Computed values

## shorted metal-ferroelectric-metal structure of Pca2_1 Hf0.5Zr0.5O2(001) with Ta-terminated TaN(111) as top and bottom electrodes, 8 cation planes thick, ordered alloy, rock-salt TaN strained to fit the film, abrupt single-domain model, polarization counted from cubic fluorite, with 1/2 O removed and 1/2 N added for each outermost cation at its top interface, polarized toward the top interface, at the interface that the polarization points toward
r2SCAN+rVV10 results
remark: not checked against measurements; an electrode reconstructed; the film reconstructed here
height of the film's outermost O atom relative to its last cation plane: 1.45 angstrom